formula; system; functional; remark; result
clean TiN(100) surface; "O atom (in CO; bonded to C) of the adsorbed product of the step CCTBA → CO* + C11H10Co2O5* (CCTBA dissociates at its Co-C bond), surface concentration Γ = 0.86 nm⁻²"; r2SCAN+rVV10; the product may have lower forms; "bond length O-C 1.13 Å; height above the adsorbate-free surface's top heavy atom 3.2 Å"
pristine molybdenum (110) substrate; "O atom (bonded to C and Hf, and to Mo of the surface; one of 3 alike) of intact adsorbed Hf(OEt)4, surface concentration Γ = 0.65 nm⁻²"; r2SCAN+rVV10; -; "bond length O-C 1.43 Å; bond length O-Hf 2.12 Å; bond length O-Mo (to the surface) 2.11 Å; height above the adsorbate-free surface's top heavy atom 2.3 Å"